DFT results

When YMn4P2 (space group #136) is calculated with r²SCAN, the fractional change in magnetic moment per fractional change in volume is 1.39 and the bulk modulus B is 85.0 GPa.
When La2Ni3RuP4 (space group P-4m2) is calculated with r²SCAN, the fractional change in magnetic moment per fractional change in volume is 2.03 and the bulk modulus B is 141 GPa.
When FeAl6Si2 (space group #189) is calculated with r²SCAN, the fractional change in magnetic moment per fractional change in volume is 2.36 and the bulk modulus B is 101 GPa.
When La2MnPt4Sn3 (space group #115) is calculated with r²SCAN, the fractional change in magnetic moment per fractional change in volume is 0.30 and the bulk modulus B is 114 GPa.